HSE06 predicts that a hafnium interstitial (Hf$_{i}$) in ZB indium(III) phosphide (at the lowest point of the migration energy curve) (remark: the same calculation in r2SCAN missed its lab check) has a principal value of the isotropic elastic dipole tensor, P, for q = +4 and E$_{F}$ = E$_{VBM}$ (positive = expansive) of 16.5 eV.
r²SCAN gives a zinc interstitial (Zn$_{i}$) in zinc-blende gallium(III) phosphide [F-43m] (at the lowest point of the migration energy curve) (remark: not checked against measurements) a principal value of the isotropic elastic dipole tensor, P, for q = +2 and E$_{F}$ = E$_{VBM}$ (positive = expansive) of 9.3 eV.
HSE06 predicts that a ruthenium interstitial (Ru$_{i}$) in B3 aluminum arsenide (at the lowest point of the migration energy curve) (remark: not checked against measurements) has a principal value of the isotropic elastic dipole tensor, P, for q = 0 (positive = expansive) of 2.6 eV.
HSEsol predicts that a vacancy on the zinc sublattice (V$_{Zn}$) in cubic zinc(II) selenide (ground-state configuration in each charge state) (remark: not checked against measurements) has a principal value of the isotropic elastic dipole tensor, P, for q = -2 and E$_{F}$ = E$_{VBM}$ (positive = expansive) of -5.8 eV.